At the vdW-DF3-opt2 level, Mg4Zr2Ag3AuGa4 (space group Pm) (remark: doubtful: it includes the strain energy of another functional's geometry) shows a mixing energy relative to Mg2ZrAu2Ga2 and Mg2ZrAg2Ga2 in the R-3m structure of 0.944 meV atom⁻¹.